{"formula": "ilmenite-type zinc metasilicate", "xc": "DFT-HSE06", "calculated electronic band gap [eV]": 5.9}
{"formula": "MgAuInSe2", "sg": "P21/m", "xc": "r2SCAN+rVV10", "mean atomic volume [Å3/atom]": 22}
{"formula": "Cu2NiN2F4", "sg": "P2/m", "xc": "r2SCAN+rVV10", "shear elastic modulus [GPa]": 17, "E-modulus [GPa]": 45}
{"formula": "Cu2GaBS4", "sg": "I-42m", "xc": "r2SCAN+rVV10", "mean atomic volume [Å3/atom]": 16}
{"formula": "SiTeSe", "sg": "C2/m", "xc": "G0W0 from r2SCAN (with r2SCAN's spin-orbit coupling added)", "calculated lowest direct energy gap at the G0W0 level including spin–orbit interaction [eV]": 2.36, "lowest direct bandgap relative to the fundamental bandgap (one-shot GW with spin-orbit interaction) [eV]": 0.23}
{"formula": "ScTiO3", "sg": "R-3", "xc": "DFT-HSE06", "calculated electronic band gap [eV]": 2.1}
{"formula": "beta-B2O3", "sg": "Cmc21", "xc": "DFT-HSE06", "calculated direct gap E_g^dir [eV]": 10.89}
{"formula": "MnCo4Ru2B5", "sg": "P-3m1", "xc": "DFT-r2SCAN", "shear elastic modulus [GPa]": 82, "E-modulus [GPa]": 219}